Simulation summary

* Sc2GeSe (space group R-3m): r2SCAN bulk elastic modulus 80 GPa
* YInN2 (space group Pmma): r2SCAN bulk elastic modulus 138 GPa
* SnSiSe3 (space group C2/m): r²SCAN+rVV10 bulk elastic modulus 25 GPa
* Ho5S7 (space group C2/m): PBEsol bulk elastic modulus 87 GPa
* Nb2MoRu (space group Fm-3m): r2SCAN bulk elastic modulus 241 GPa
* Sc2HfN3 (space group P-3m1): r2SCAN bulk elastic modulus 232 GPa
* MnVO4 (space group Imma): r2SCAN bulk elastic modulus 127 GPa
* Zn2Ti3O8 (space group P4332): r²SCAN+U bulk elastic modulus 140 GPa
* BiCuS2 (space group Pnma): r2SCAN bulk elastic modulus 56 GPa
* SrSn3S4 (space group Pm): r2SCAN bulk elastic modulus 37 GPa
* Sr2Pd4Sn3 (space group Cmce): r2SCAN bulk elastic modulus 84 GPa
* CaFeTeO6 (space group P312): r²SCAN+U bulk elastic modulus 106 GPa
* RbMg4Bi3 (space group P4/mmm): r²SCAN+rVV10 bulk elastic modulus 24 GPa
* Pt7Au2 (space group P-31m): r²SCAN+rVV10 bulk elastic modulus 257 GPa
* TaIr2 (space group Cmcm): r2SCAN bulk elastic modulus 302 GPa
* Ca2Ga2SiO6(OH)2 (space group I-42m): r2SCAN bulk elastic modulus 96 GPa